With PBE+U, we obtain for Fe2 Ge1 O5 in Cmc21, no. 36 a net spin moment of 0.00 Bohr magnetons per atom.